First-principles data

| crystal | space group | system | functional | result |
|---|---|---|---|---|
| trigonal KAlTe₂ | P3m1 | - | GGA-PBEsol | ΔHf -0.44 eV/atom |
| NaLiNb2O6 | R3 | -2% biaxial strain in the (0001) plane | GGA-PBEsol | (0001) out-of-plane strain 1.332 % |
| trigonal Hf₃S₄Se₂ | P3̄m1 | (0001) plane strained biaxially by +1% | PBE+D3(BJ) | mean atomic volume 22.8 Å³ per atom |
| monoclinic NbTi₂VS₈ | P2/m | - | r²SCAN | D(E) averaged from about 0.4 eV below to about 0.4 eV above EF 0.309 states/eV per atom; spin polarisation in the vicinity of the Fermi level 60.38 %; largest atomic spin magnetic moment 1.623 μB |
| Ga4P3As | P-4m2 | -2.4% biaxial strain in the (001) plane | r2SCAN+D3(BJ) | strain energy Es 11.62 meV atom⁻¹; average in-plane normal stress (+ tensile, − compressive) -3.794 GPa |
| orthorhombic BaSnSTe | Pmm2 | - | PET-OMat-S (machine-learned potential) | mean atomic volume 35.7 Å³ per atom |
| tetragonal InAgSn₂O₆ | I4̄2m | - | r²SCAN | ΔHf -1.43 eV/atom |
| GaSc2Al3N6 | Amm2 | - | PET-OMAD-S+D3(BJ) (machine-learned potential) | bulk elastic modulus 235 GPa |